| formula | symmetry | system | theory | result |
|---|---|---|---|---|
| Pb3SnO6 | R-3, No. 148 | ε_[11-20] = +2%, uniaxial | DFT-r2SCAN | unit-cell edge length c 14.14 angstrom; density ρ 9.570 g/cc; average nearest-neighbor distance ⟨dNN⟩ 2.173 angstrom; minimum distance from Sn to its nearest neighbors 2.068 angstrom; maximum distance from Sn to its first-shell neighbors 2.078 angstrom; average Poisson strain -0.623 % |
| zinc-blende gallium antimonide | - | (111) plane strained biaxially by +2.4%, remaining dimensions unchanged | optB86b-vdW | strain energy Es 11.29 meV atom⁻¹; average of the two in-plane principal stresses (tension taken as positive) 2.551 GPa |